Formula  Case  Method  Remark  −kB d ln k_des/d(1/T) of the gaseous product at 250 °C [eV]  log10(k_des/s⁻¹) of the gaseous product at 250 °C
amorphous SiO2 slab with a coverage of 4.1 OH nm⁻², holding the O-Ru(PhEt)(Et-chd·H)* complex from addition of Ru(PhEt)(Et-chd) to O-H*  reaction Ru(PhEt)(Et-chd·H)* + H2 → RuH(PhEt)* + Et-chd·H2, 1.45 nm² surface unit cell, gas-phase pressure of 10 Pa  transition-state theory on HSE06-D3(BJ)//r²SCAN+rVV10  not checked against measurements; one patch of a glass that a learned potential made; the precursor's own reaction is doubtful; the slab has a lower form  0.65  11.1